First-principles data

DD-PBE0 on HSE06 geometries gives the Fe_In defect in ZB indium monophosphide (charge -1, spin 2, about D2d symmetry, nucleus: P with 1 Fe at 2.43 Å and 3 In at 2.54 to 2.55 Å, 2.43 Å from the atom with the most spin, mean of 4 alike) (remark: the isotropic part lacks core polarization) an isotropic ³¹P hyperfine coupling constant of 28.1 MHz and a b(³¹P) (A∥ = a + 2b) of 2.14 MHz.
PBEsol on HSE06 geometries predicts that the Cu_i-In_Hf complex in monoclinic hafnium(IV) oxide (charge -1, spin 1/2, about C1 symmetry, nucleus: Hf with 7 O at 2.08 to 2.30 Å and 1 Cu at 2.58 Å, 2.58 Å from the atom with the most spin) (remark: this charge is never the stable one) has a ∫(ρ↑ − ρ↓) dV over the atom's Voronoi cell of 0.141 electrons.
r2SCAN gives the Cd_Sn defect in rutile tin(IV) oxide (N↑ − N↓ equivalent to 2 μB at q = 0 and 1 μB at q = -1) (remark: the carrier changes its orbital on the way; such barriers missed their lab check, and real ones can be far lower) a Marcus activation energy for electron capture by the defect in charge state 0 of 0.41 eV, a classical barrier for hole capture at charge state -1 (configuration-coordinate diagram) of 0.01 eV and a Marcus barrier for hole capture in charge state -1 of 0.01 eV.
PBEsol ΔSCF on r2SCAN+rVV10 geometries predicts that a C atom (bonded to N and 2 C) of intact adsorbed aniline on (111)-oriented bixbyite In2O3 with a bare surface (surface coverage 0.56 nm⁻²) has a C 1s binding energy (referenced to the vacuum level of the adsorbate-free surface, calibrated to one measured line) of 291.71 eV.
harmonic transition-state theory on r2SCAN+rVV10//rev-vdW-DF2 predicts that the surface reaction CNC(CH3)NC(ads) + O(ads) → CNC(CH2)NC(ads) + OH(ads) on Ni(111) (remark: the same calculation in rev-vdW-DF2 missed its lab check on barriers) has a log10 of the site-normalized forward rate constant in s⁻¹ at unit coverages, 200 °C of 0.3, a log10 of the site-normalized forward rate constant in s⁻¹ at unit coverages, 300 °C of 2.4, a log10 of the site-normalized forward rate constant in s⁻¹ at unit coverages, 400 °C of 3.8 and a base-10 logarithm of the per-site reverse rate constant in s⁻¹ at 300 °C and unit coverages of 7.9.
optB88-vdW//rev-vdW-DF2 predicts that the reaction AlH(CH3)2* → Al(CH3)2* + H* on Al/Sc-terminated Al3Sc(111) precovered with 8.6 CH3 per nm² (1.16 nm² cell) (remark: the same calculation in rev-vdW-DF2 missed its lab check on clean surfaces' barriers; it binds differently on the clean surface) has a transition-state destabilization relative to the clean surface, both energies referenced to the gas (positive = less stable) of 1.96 eV.
PBEsol gives the band of the bend of OH bonded to Si (mixed with the Si-O stretch of OH bonded to Si; motion of the slab's own bonds; the lower in wavenumber of 2 such; one mode per cell) at the reacting site before the step O-MoCl4* + BEt3 → O-MoEtCl3* + BEt2Cl (earlier: MoCl5 binds at O-H and loses Cl as HCl) on SiO2(101) (α-cristobalite, 4.9 single silanols/nm²) (simulation cell of 1.6 nm²) (remark: not checked against measurements) a per-cell infrared absorption intensity for light polarized normal to the surface of 2.6 km/mol.
transition-state theory on rev-vdW-DF2//r2SCAN+rVV10 gives the reaction PH2* + H* → PH* + H2(g) (elimination from an adsorbed fragment; the group's H leaves with the other site's H) at the two atoms of one dimer (Ge-PH2 and Ge-H) on otherwise H-passivated Ge(001)-2×1 surface (surface supercell of 2.56 nm²) (remark: not checked against measurements; its electronic state is in doubt) a log10 of k in 1/s for the activated step at a temperature of 300 °C of -1.1, a log10 of k in 1/s for the activated step at a temperature of 400 °C of 1.2 and a log10 of k in 1/s for the activated step at a temperature of 500 °C of 2.9.